When gaseous InMe2(iBu) (name: isobutyldimethylindium) is calculated with ωB97M-V without VV10//ωB97X-D3(BJ), the μ is 0.42 D.